A Zn atom (bonded to 4 O at 1.92 to 2.26 Å) in melt-quenched amorphous InGaZnO4 (quench rate 270 K/ps) (defect-free quenched configuration #3) was studied in r2SCAN with semicore states (remark: such values missed their lab check; a learned potential made the glass), where its ⁶⁷Zn quadrupolar coupling constant C_Q equals 33.2 MHz.